Simulation summary

DFT-PBEsol gives Sr2ZnSb2 (Ibam) (remark: doubtful: it relaxed to a cell whose proportions differ from the given one's by over 8%) a density of electronic states g(E) within roughly 0.4 eV on either side of the Fermi level of 0.110 states/eV per atom.

r2SCAN+rVV10 gives Zr₆C₃O₂ (C2/m, no. 12) a density of electronic states g(E) within roughly 0.4 eV on either side of the Fermi level of 0.290 states/eV per atom.